Computed values

Zn2SiO4 phase III, Zn vacancy, optimal growth conditions for forming the defect by r2SCAN with HSE06 band edges -> formation energy with Fermi level at valence band top (charge +2) 4.83 eV, formation energy with Fermi level at valence band top (charge -1) 5.88 eV, formation energy with Fermi level at valence band top (charge -2) 8.24 eV
Ca2ThSi8O20 [I422], Er on Ca's site by r2SCAN with HSE06 band edges (remark: 4f levels left out) -> transition level above valence band (+1/0) 5.96 eV, transition level below conduction band (+1/0) 0.84 eV
hexagonal Ga(IO3)3 [P63, hexagonal], Si incorporated on the Ga sublattice, host decomposition products as atomic reservoirs by r2SCAN with HSE06 band edges (remark: further charges may be stable) -> formation energy with Fermi level in mid gap 2.06 eV
rhombohedral Ba2SrWO6 [R-3, rhombohedral], O vacancy by r2SCAN with HSE06 band edges (remark: further charges may be stable) -> unpaired electrons (charge +2) 0.00, unpaired electrons (charge +1) 1